Calculated properties

r²SCAN+D3(BJ) run on 1T-titanium ditelluride (P3̄m1), (0001) in-plane biaxial strain of -0.8% finished: lattice constant a = 3.749 Å, lattice constant c = 6.588 Å, density = 6.277 g/cm³, mean distance to the nearest neighbour = 2.757 Å, shortest distance from Ti to its first shell of neighbours = 2.757 Å, longest distance from Ti to its first shell of neighbours = 2.757 Å; vs expt.: unstrained TiTe2 (CdI2 type, P-3m1): a = 3.757 Å; unstrained TiTe2 (hexagonal, P-3m1): density 6.34 g/cm³
PBEsol run on Ruddlesden-Popper Sr2ZrO4 (I4/mmm), -1.6% uniaxial strain along [001] finished: lattice constant a = 4.118 Å, lattice constant c = 12.44 Å, density = 5.204 g/cm³, mean distance to the nearest neighbour = 2.142 Å, shortest distance from Sr to its first shell of neighbours = 2.330 Å, longest distance from Sr to its first shell of neighbours = 2.330 Å
PBEsol run on wurtzite GaN (P63mc), +2.4% biaxial strain in the (11-20) plane finished: lattice constant a = 3.229 Å, lattice constant c = 5.310 Å, density = 5.910 g/cm³, mean distance to the nearest neighbour = 1.960 Å, shortest distance from N to its first shell of neighbours = 1.960 Å, longest distance from N to its first shell of neighbours = 1.986 Å; vs expt.: unstrained GaN (hexagonal, P63mc): a = 3.18, c = 5.166 Å; unstrained GaN (wurtzite, P63mc): density 6.15 g/cm³
r2SCAN run on CHfN₂Nb₂ (P3m1) finished: lattice constant a = 3.167 Å, lattice constant c = 7.745 Å, density = 9.980 g/cm³, mean distance to the nearest neighbour = 2.224 Å, shortest distance from N to its first shell of neighbours = 2.193 Å, longest distance from N to its first shell of neighbours = 2.258 Å
PBEsol run on matlockite-type ClFSr (P4/nmm), (001) in-plane biaxial strain of +2.4% finished: lattice constant a = 4.190 Å, lattice constant c = 6.741 Å, density = 3.987 g/cm³, mean distance to the nearest neighbour = 2.662 Å, shortest distance from F to its first shell of neighbours = 2.491 Å, longest distance from F to its first shell of neighbours = 2.491 Å; vs expt.: unstrained ClFSr (PbFCl type, P4/nmm): a = 4.126 Å
PBE run on VO (R-3m), +1% uniaxial strain along [0001] finished: lattice constant a = 3.178 Å, lattice constant c = 6.661 Å, density = 5.724 g/cm³, mean distance to the nearest neighbour = 2.145 Å, shortest distance from O to its first shell of neighbours = 2.145 Å, longest distance from O to its first shell of neighbours = 2.145 Å; vs expt.: unstrained VO (rock-salt, Fm-3m): density 5.758 g/cm³ (287 K)
PBE run on CaO₃Os (I4/mcm), +1.5% [110] uniaxial strain finished: lattice constant a = 5.643 Å, lattice constant c = 7.624 Å, density = 7.616 g/cm³, mean distance to the nearest neighbour = 2.068 Å, shortest distance from Ca to its first shell of neighbours = 2.377 Å, longest distance from Ca to its first shell of neighbours = 2.377 Å
PBE run on GeHf₄O₁₆SiSn₂ (Pmmm), -0.5% [010] uniaxial strain finished: lattice constant a = 6.277 Å, lattice constant b = 6.672 Å, lattice constant c = 6.735 Å, density = 7.700 g/cm³, mean distance to the nearest neighbour = 1.959 Å, shortest distance from Si to its first shell of neighbours = 1.852 Å